Computed values

diamond cubic elemental silicon [Fd-3m], Zn-Ge pair (ZnSi–GeSi), charge -2, atom: Ge with 3 Si at 2.38 Å and 1 Zn at 2.39 Å, part of the defect by r2SCAN ΔSCF (remark: such values missed their lab check; one k-point can split like atoms by about 0.3 eV) -> Ge 2p XPS chemical shift vs. Ge on the Si site (q = 0) -1.23 eV, initial-state Ge 2p binding-energy shift with respect to the Ge_Si defect with charge 0 -1.20 eV, final-state relaxation contribution to the Ge 2p BE shift (reference: Ge on the Si sublattice at charge 0) -0.03 eV
two-atom system of uncharged Se and Br in free space, lowest state found, referenced to the free atoms by scalar-relativistic LDA (remark: not checked against measurements) -> potential energy of interaction with the atoms 0.3 Å apart 7691.1 eV, potential energy of interaction with the atoms 0.35 Å apart 5156.5 eV, potential energy of interaction with the atoms 0.4 Å apart 3602.2 eV, potential energy of interaction with the atoms 0.45 Å apart 2564.8 eV, potential energy of interaction with the atoms 0.5 Å apart 1879.0 eV, potential energy of interaction with the atoms 0.6 Å apart 1068.3 eV
rutile SnO2 [P42/mnm], Ni on Sn's site, in the growth that favours it most, with chemical potentials relative to the elements of -1.31 eV for Ni and -3.41 eV for Sn by r2SCAN with HSE06 band edges (remark: not checked against measurements) -> formation energy (charge +2, Fermi level at VBM) 1.77 eV, formation energy (charge 0, Fermi level at VBM) 2.17 eV, formation energy (charge -1, Fermi level at VBM) 4.18 eV, formation energy (charge -2, Fermi level at VBM) 6.75 eV, defect formation energy at mid-gap 2.17 eV
a-HfO₂ with an OH site density of 6.7 sites/nm², reaction O-H* + Ru(EtCp)2 → O-Ru(EtCp)* + EtCpH (Ru(EtCp)2 = bis(ethylcyclopentadienyl)ruthenium) at a full inhibitor layer of butylphosphonic acid (bound by BuPO3H2 + OH* → PC4H10O3* + H2O; 3.3 per nm²), less one molecule per cell,, in-plane cell area 1.19 nm², pressure of the gas 10 Pa by transition-state theory on rev-vdW-DF2//r2SCAN+rVV10 (remark: not checked against measurements; an unconfirmed saddle; one patch of a glass that a learned potential made; with estimated vibrations) -> Arrhenius activation energy for reaction from the adsorbed state (250 °C) 2.02 eV, log10 of the rate constant from the adsorbed state in s⁻¹ at 250 °C -7.3, log kb (base 10, backward reaction, s⁻¹) at 250 °C 12.7, log10 of the reaction probability at 250 °C -14.3